Computed values

| Crystal | Case | Functional | Remark | Result |
|---|---|---|---|---|
| melt-quenched amorphous InGaZnO<sub>4</sub> (quench rate 270 K/ps) | Ga atom (bonded to 4 O at 1.83 to 1.86 Å), non-defective cell, melt-quench realization 1 | HSE06 on r²SCAN geometries | such values missed their lab check; a learned potential made the glass | gallium-71 quadrupolar coupling C_Q 16.3 MHz |
| amorphous gallium-zinc oxide (5:1 Ga:Zn) | Ga atom (bonded to 4 O; 3.91 Å from the defect) at an O vacancy holding one H (charge -1; as H on metal; the missing O was bonded to 3 Ga; nearest metals Ga at 1.5 Å, Ga at 1.7 Å, Ga at 2.1 Å, Ga at 3.2 Å and Ga at 3.4 Å) | r2SCAN | such values missed their lab check; a learned potential made the glass; metals trap two of the electrons, and in HSE06 such forms are almost never as stable as charge +1 | gallium-71 quadrupolar coupling C_Q -6.8 MHz; asymmetry parameter η of the electric field gradient tensor 0.54 |
| Ga<sub>2</sub>O<sub>3</sub> in the amorphous state | Ga atom (bonded to 5 O at 1.82 to 2.32 Å), non-defective cell, melt-quench realization 4 | r2SCAN | such values missed their lab check; a learned potential made the glass | gallium-71 quadrupolar coupling C_Q -24.3 MHz; asymmetry parameter η of the electric field gradient tensor 0.54 |
| amorphous multicomponent oxide with In, Ga and Zn cations in a mole ratio of 3:1:2 | Ga atom (bonded to 4 O at 1.83 to 1.89 Å), non-defective cell, melt-quench realization 6 | r2SCAN | such values missed their lab check; a learned potential made the glass | gallium-71 quadrupolar coupling C_Q 18.2 MHz; asymmetry parameter η of the electric field gradient tensor 0.77 |
| amorphous indium-gallium oxide (1:5 In:Ga) | Ga atom (bonded to 4 O at 1.80 to 1.88 Å) (the lower in coupling of 2 such), non-defective cell, melt-quench realization 1 | LAK on r²SCAN geometries | such values missed their lab check; a learned potential made the glass | gallium-71 quadrupolar coupling C_Q -16.5 MHz |
| amorphous indium-gallium oxide (1:1 In:Ga) | Ga atom (neighbours O at 1.85, 1.90, 1.95 and 2.02 Å; H at 1.68 Å; nearest metal In at 3.11 Å; 1.68 Å from the defect) at an O vacancy holding one H (charge +1; as H on metal; the missing O was bonded to 1 In and 3 Ga; nearest metals Ga at 1.8 Å, In at 2.0 Å, Ga at 2.5 Å, Ga at 2.7 Å and Ga at 3.0 Å) | LAK on r²SCAN geometries | such values missed their lab check; a learned potential made the glass | gallium-71 quadrupolar coupling C_Q -20.4 MHz; asymmetry parameter η of the electric field gradient tensor 0.80 |
| amorphous multicomponent oxide with In, Ga and Zn cations in a mole ratio of 1:3:2 | Ga atom (bonded to 4 O at 1.81 to 1.92 Å) (the higher in coupling of 2 such), non-defective cell, melt-quench realization 5 | LAK on r²SCAN geometries | such values missed their lab check; a learned potential made the glass | gallium-71 quadrupolar coupling C_Q 19.8 MHz |
| amorphous multicomponent oxide with In, Ga and Zn cations in a mole ratio of 2:2:1 | Ga atom (bonded to 4 O; 3.90 Å from the defect) at interstitial H (charge -1; as H on metal; nearest metals In at 1.8 Å, In at 1.9 Å, Ga at 2.7 Å, Ga at 3.2 Å and In at 3.4 Å) | HSE06 on r²SCAN geometries | such values missed their lab check; a learned potential made the glass; usually not the lowest form at this charge | gallium-71 quadrupolar coupling C_Q -20.0 MHz |